DD-PBE0 on HSE06 geometries run on diamond cubic silicon, v_Si–v_Si pair, charge -1, spin 1/2, about Cs symmetry, nucleus: Si with 4 Si at 2.36 to 2.37 Å, 3.9 Å from the atom with the most spin, mean of 2 alike (remark: the ground state is unsure; may not be the lowest state of this charge; may be spin-contaminated; not the lowest state that a search found; the isotropic part lacks core polarization) finished: isotropic ²⁹Si hyperfine coupling a = -17.6 MHz, axial ²⁹Si hyperfine coupling b (A∥ = a + 2b) = -2.95 MHz
rev-vdW-DF2 run on Ru(cyclo[CCHCHCHCH])Cp adsorbed on Al-terminated RuAl(100) (remark: this method missed its lab check) finished: formation energy (against Ru(s), CH4(g) and H2(g)) = 10.08 eV
r2SCAN+rVV10 run on β-Si3N4(0001) substrate with reactive-site densities of 6.0 NH2/nm² and 6.0 NH/nm², reaction N-H* + SiMe3(OMe) → N-SiMe3* + MeOH (first ligand exchange), surface supercell of 1.50 nm² (remark: this method missed its lab check on barriers) finished: activation barrier (from the adsorbed state) = 1.41 eV, transition-state energy (relative to the separated reactants) = 0.92 eV, reverse barrier (from the adsorbed products) = 0.97 eV, overall barrier (largest rise from any state to a later one, desorption included) = 1.41 eV
ωB97X-D3(BJ) run on gaseous ZnCl(OEt), name: chloro(ethoxo)zinc finished: Zn-Cl distance = 2.086 Å, Zn-O distance = 1.770 Å, Cl-Zn-O angle = 176 degrees
rev-vdW-DF2 run on surface reaction SiClI* → SiCl* + I* on the Si-terminated IrSi(011) surface (axes b < a < c) (remark: this method missed its lab check; no saddle, as the path falls straight to the products) finished: energy of the proposed path's top above the adsorbed reactant = 0.33 eV
HSE06 (relaxed in HSE06) run on substitutional nitrogen impurity (N_O) in amorphous In-Ga-Zn-O of composition In:Ga:Zn = 4:1:1, at an O site with original In–O bond lengths of 2.11, 2.11 and 2.11 Å (remark: a learned potential made the glass; not checked against measurements, and a related check on crystals missed; the RPA puts such levels lower in energy; one site in one model; may include the glass's own relaxation) finished: transition level below conduction band (+1/-1) = 0.93 eV
scalar-relativistic CCSD(T) run on an isolated pair of neutral Ga and As atoms, lowest electronic state found, classical scattering by the repulsive part of the potential, by centre-of-mass energy (remark: not checked against measurements) finished: momentum-transfer cross section (at 100 eV) = 3.68 Å², momentum-transfer cross section (at 300 eV) = 2.34 Å²
r2SCAN+rVV10//rev-vdW-DF2 run on the reaction CO* → C* + O* on Al-terminated Al3Ti(110) (remark: not checked against measurements) finished: reaction energy (each species adsorbed separately) = -1.33 eV